Calculated properties

## ZnIrCl6 (R-3)
SevenNet-l3i5 (machine-learned potential) results
formation energy: -0.64 eV/atom

## In2SnGeO7 (Cm)
SG4 results
calculated band gap: 1.67 eV

## EuCu (P63/mmc)
optPBE-vdW results
net magnetic moment: 3.65 μB/atom

## AgBGeS4 (I-4)
HSE06 results
remark: doubtful: two programs disagree under PBEsol
calculated band gap: 3.12 eV